Simulation summary

1. methylated a-SiO2 representing SiOCH, with surface densities of 2.8 nm⁻² for Si-CH3 and 1.4 nm⁻² for OH, reaction O-H* + RuCpEt(CO)2 → O-RuEt(CO)2* + CpH (RuCpEt(CO)2 = dicarbonyl(cyclopentadienyl)(ethyl)ruthenium) at a full inhibitor layer of acetic acid (bound by AcOH + OH* → C2H3O2* + H2O; 0.7 per nm²), 1.45 nm² cell, gas at 10 Pa: transition-state theory on optB88-vdW//r²SCAN+rVV10 (remark: not checked against measurements; one patch of a glass that a learned potential made; the slab may have a lower form; with estimated vibrations) activation energy for reaction out of the adsorbed state from the Arrhenius equation at 250 °C 1.50 eV, log10(k/s⁻¹) from the adsorbed state at 250 °C -2.1, log10 k_r (reverse reaction, k_r in s⁻¹) at 250 °C 10.6, k_B T² d ln k_des/dT for the gaseous product at 250 °C 0.98 eV, 250 °C desorption rate constant of the gaseous product, as log10(k/s⁻¹) 8.0, log10 of the reactive sticking coefficient at 250 °C -16.5